Calculated properties

Formula	Symmetry	Functional	Remark	Magnetic moment [μB per atom]
ThNiH3	Cmcm	r2SCAN meta-GGA	the magnetic order is undecided	0.02